Computed values

the reaction Rh(C2H4)2(acac)(g) + 9 O2(g) → Rh(s) + 9 CO2(g) + 11/2 H2(g) + 2 H2O(g) (acac: acetylacetonate) was studied in rev-vdW-DF2 (remark: this method missed its lab check, putting depositions too far uphill), where its electronic reaction energy ΔEr equals -35.90 eV, its ΔG_rxn (200 °C, each gas at 1 bar) equals -40.28 eV, its ΔG_rxn (300 °C, each gas at 1 bar) equals -41.03 eV and its ΔG_rxn (400 °C, each gas at 1 bar) equals -41.79 eV.
the reaction MoHCp(CO)3(g) + 1/4 CH3CH2OH(g) → Mo(s) + 13/8 CH2CHCCH(g) + 1/4 CH3CHO(g) + 3/2 CO2(g) was studied in rev-vdW-DF2 (remark: this method missed its lab check, putting depositions too far uphill), where its electronic reaction energy ΔEr equals 3.03 eV, its ΔG_rxn (200 °C, each gas at 1 bar) equals 1.32 eV, its ΔG_rxn (300 °C, each gas at 1 bar) equals 0.97 eV and its ΔG_rxn (400 °C, each gas at 1 bar) equals 0.63 eV.
Within optB88-vdW//rev-vdW-DF2, the reaction Ir(CH2CHCH2)3(g) + 51/4 O2(g) → Ir(s) + 9 CO2(g) + 15/2 H2O(g) (remark: this method missed its lab check, putting depositions too far uphill) is found to have an electronic reaction energy ΔEr of -54.66 eV, a ΔG_rxn (200 °C, each gas at 1 bar) of -55.91 eV, a ΔG_rxn (300 °C, each gas at 1 bar) of -56.24 eV and a ΔG_rxn (400 °C, each gas at 1 bar) of -56.58 eV.
Within RPBE//rev-vdW-DF2, the reaction RuCp2(g) + 6 O3(g) → Ru(s) + 8 CO2(g) + 2 CO(g) + 5 H2(g) (remark: this method missed its lab check, putting depositions too far uphill) is found to have an electronic reaction energy ΔEr of -42.78 eV, a ΔG_rxn (200 °C, each gas at 1 bar) of -48.55 eV, a ΔG_rxn (300 °C, each gas at 1 bar) of -49.62 eV and a ΔG_rxn (400 °C, each gas at 1 bar) of -50.68 eV.
Within rev-vdW-DF2, the reaction Co(CH2CHCH2)(CO)3(g) + 2 SiH4(g) → CoSi2(s) + 3/4 CH3CHCH2(g) + 3/8 C2H4(g) + 3 CO(g) + 7/2 H2(g) (remark: this method missed its lab check, putting depositions too far uphill) is found to have an electronic reaction energy ΔEr of 0.42 eV, a ΔG_rxn (200 °C, each gas at 1 bar) of -2.59 eV, a ΔG_rxn (300 °C, each gas at 1 bar) of -3.17 eV and a ΔG_rxn (400 °C, each gas at 1 bar) of -3.76 eV.
the reaction MoO2Cl2(g) + 8 SiHCl3(g) → MoSi2(s) + 3 SiCl4(g) + 2 SiCl3OH(g) + SiCl2(g) + 6 HCl(g) was studied in r²SCAN+rVV10//rev-vdW-DF2 (remark: this method missed its lab check, putting depositions too far uphill), where its electronic reaction energy ΔEr equals 1.91 eV, its ΔG_rxn (200 °C, each gas at 1 bar) equals 0.35 eV, its ΔG_rxn (300 °C, each gas at 1 bar) equals 0.01 eV and its ΔG_rxn (400 °C, each gas at 1 bar) equals -0.32 eV.
the reaction 6 AlH3(N(CH3)3)(g) + Ru(CO)4(g) → RuAl6(s) + 6 N(CH3)3(g) + 4 CO(g) + 9 H2(g) was studied in optB88-vdW//rev-vdW-DF2 (remark: this method missed its lab check, putting depositions too far uphill), where its electronic reaction energy ΔEr equals 0.97 eV, its ΔG_rxn (200 °C, each gas at 1 bar) equals -6.55 eV, its ΔG_rxn (300 °C, each gas at 1 bar) equals -7.99 eV and its ΔG_rxn (400 °C, each gas at 1 bar) equals -9.45 eV.
Within rev-vdW-DF2, the reaction TiCl4(g) + 3 Al(CH3)3(g) → Al3Ti(s) + 5/2 C2H6(g) + 4 CH3Cl(g) (remark: this method missed its lab check, putting depositions too far uphill) is found to have an electronic reaction energy ΔEr of 2.33 eV, a ΔG_rxn (200 °C, each gas at 1 bar) of 2.09 eV, a ΔG_rxn (300 °C, each gas at 1 bar) of 1.99 eV and a ΔG_rxn (400 °C, each gas at 1 bar) of 1.90 eV.
the reaction 3 RhCp(CO)2(g) + 2 Si2H6(g) → Rh3Si4(s) + 3 CpH(g) + 6 CO(g) + 9/2 H2(g) was studied in RPBE//rev-vdW-DF2 (remark: this method missed its lab check, putting depositions too far uphill), where its electronic reaction energy ΔEr equals -1.02 eV, its ΔG_rxn (200 °C, each gas at 1 bar) equals -6.26 eV, its ΔG_rxn (300 °C, each gas at 1 bar) equals -7.28 eV and its ΔG_rxn (400 °C, each gas at 1 bar) equals -8.29 eV.
Within RPBE//rev-vdW-DF2, the reaction 3 PtSi(s) + Pt(CH3)2(CO)2(g) → 2 Pt2Si(s) + SiO2(s) + 5/2 C(s) + 3/2 CH4(g) (remark: this method missed its lab check, putting depositions too far uphill) is found to have an electronic reaction energy ΔEr of -6.41 eV, a ΔG_rxn (200 °C, each gas at 1 bar) of -5.91 eV, a ΔG_rxn (300 °C, each gas at 1 bar) of -5.82 eV and a ΔG_rxn (400 °C, each gas at 1 bar) of -5.71 eV.
the reaction Ni(iPr-dad)2(g) + 4 SiH3Cl(g) → NiSi2(s) + 4 CH3C(CH2)NH2(g) + 2 SiCl2(g) + 2 C2H4(g) + 4 H2(g) (iPr-dad: 1,4-diisopropyl-1,4-diazabutadiene) was studied in rev-vdW-DF2 (remark: this method missed its lab check, putting depositions too far uphill), where its electronic reaction energy ΔEr equals 3.12 eV, its ΔG_rxn (200 °C, each gas at 1 bar) equals -2.40 eV, its ΔG_rxn (300 °C, each gas at 1 bar) equals -3.50 eV and its ΔG_rxn (400 °C, each gas at 1 bar) equals -4.60 eV.
the reaction 54 TiAl(s) + Ti(N(CH3)2)4(g) → 27 TiAl2(s) + 4 Ti2N(s) + 12 TiH2(s) + 8 TiC(s) was studied in rev-vdW-DF2 (remark: this method missed its lab check, putting depositions too far uphill), where its electronic reaction energy ΔEr equals -36.38 eV, its ΔG_rxn (200 °C, each gas at 1 bar) equals -34.68 eV, its ΔG_rxn (300 °C, each gas at 1 bar) equals -33.91 eV and its ΔG_rxn (400 °C, each gas at 1 bar) equals -33.19 eV.